Task: estimate the r2SCAN+rVV10 result for GeHfTe$_{6}$Y$_{2}$ (space group C2/m).
Answer: wavenumber of the lowest optical phonon at the Γ point -35 cm-1 and highest Γ-point phonon frequency including LO–TO splitting 193 cm-1

Task: estimate the DFT-r2SCAN result for In$_{3}$O$_{6}$Sn (space group R$\bar{3}$).
Answer: wavenumber of the lowest optical phonon at the Γ point 89 cm-1 and maximum phonon frequency ω$_{max}$ at the Gamma point (no NAC) 582 cm-1

Q: What does DFT-r2SCAN give for Mn$_{3}$O$_{6}$Sc (space group Ia$\bar{3}$)?
A: The wavenumber of the lowest optical phonon at the Γ point is 125 cm-1.

Q: What does r2SCAN+rVV10 give for I$_{2}$Mg$_{3}$Te$_{2}$ (space group Pmn2$_{1}$)?
A: The wavenumber of the lowest optical phonon at the Γ point is 36 cm-1, the highest Γ-point phonon frequency including LO–TO splitting is 331 cm-1 and the mean infrared-active phonon frequency is 143 cm-1.

Q: What does DFT-r2SCAN give for Al$_{33}$Au$_{10}$Ga$_{2}$N$_{35}$ (space group P3m1)?
A: The wavenumber of the lowest optical phonon at the Γ point is 9 cm-1 and the maximum phonon frequency ω$_{max}$ at the Gamma point (no NAC) is 899 cm-1.

Q: What does r2SCAN+U give for CuTiO3 (space group C2/m)?
A: The wavenumber of the lowest optical phonon at the Γ point is 122 cm-1.

Task: estimate the r2SCAN+U result for Cr$_{4}$GeO$_{18}$Ti$_{5}$ (space group P1).
Answer: wavenumber of the lowest optical phonon at the Γ point 142 cm-1

Q: What does r2SCAN+rVV10 give for AlNaTe$_{2}$ (space group I4/mcm)?
A: The wavenumber of the lowest optical phonon at the Γ point is 62 cm-1 and the highest Γ-point phonon frequency including LO–TO splitting is 346 cm-1.